Calculated properties

Formula & Method & Remark & 0 K thermochemical threshold energy [eV] \\
\hline
gas-phase ion-pair formation e⁻ + GeHMeCl2 → GeMeCl2⁺ + H⁻ + e⁻ & CCSD(T)//ωB97X-D3(BJ) & not checked against measurements & 10.41 \\